Calculated properties

When Pb_In in AgInSe₂ (silver indium selenide) in R-3m, #166 (1 of 7 replaced) is calculated with LAK (remark: doubtful: it includes the strain energy of another functional's geometry), the substitutional energy is 0.8 eV.

When Ir_Zr in AlB2-type zirconium diboride (1 of 8 replaced) is calculated with SevenNet-0 (machine-learned potential), the substitutional energy is 3.9 eV.